{"formula": "orthorhombic Sn8AuCu", "sg": "C222, no. 21", "case": "under biaxial strain of -0.8% in the (010) plane", "xc": "PBEsol", "total energy per atom referenced to zero strain [meV atom⁻¹]": 0.606, "average in-plane stress (tensile positive) [GPa]": -0.327}
{"formula": "orthorhombic Al2In2PAs3", "sg": "Cmm2, no. 35", "case": "under biaxial strain of +3% in the (001) plane", "xc": "PBEsol", "total energy per atom referenced to zero strain [meV atom⁻¹]": 11.90, "average in-plane stress (tensile positive) [GPa]": 2.543}
{"formula": "hexagonal AlInZn4O7", "sg": "P63/mmc, no. 194", "case": "-2.4% axial strain along [1-100] at fixed cross-section", "xc": "PBEsol", "total energy per atom referenced to zero strain [meV atom⁻¹]": 5.960, "uniaxial stress σ (positive in tension) [GPa]": -5.780}
{"formula": "orthorhombic Zn7S3Se4", "sg": "Imm2, no. 44", "case": "under biaxial strain of +0.5% in the (001) plane", "xc": "MACE-MPA-0+D3(BJ) (machine-learned potential)", "total energy per atom referenced to zero strain [meV atom⁻¹]": 0.234, "average in-plane stress (tensile positive) [GPa]": 0.345}
{"formula": "orthorhombic GaPtMo", "sg": "Cmmm, no. 65", "case": "ε_[100] = -1%, uniaxial", "xc": "PET-OMat-S (machine-learned potential)", "total energy per atom referenced to zero strain [meV atom⁻¹]": 0.358, "uniaxial stress σ (positive in tension) [GPa]": -0.707}
{"formula": "cubic YNaRbCsCl6", "sg": "F-43m, no. 216", "case": "under biaxial strain of -1.6% in the (001) plane", "xc": "LDA", "total energy per atom referenced to zero strain [meV atom⁻¹]": 3.738, "average in-plane stress (tensile positive) [GPa]": -1.435}
{"formula": "orthorhombic SnAg2SrS4", "sg": "I222, no. 23", "case": "ε_[010] = -1.6%, uniaxial", "xc": "r2SCAN", "total energy per atom referenced to zero strain [meV atom⁻¹]": 0.569, "uniaxial stress σ (positive in tension) [GPa]": -0.445}
{"formula": "L12 Fe3Pt", "sg": "Pm-3m", "case": "+4.5% uniaxial strain along [110]", "xc": "MACE-MPA-0 (machine-learned potential)", "total energy per atom referenced to zero strain [meV atom⁻¹]": 4.602, "uniaxial stress σ (positive in tension) [GPa]": 1.919}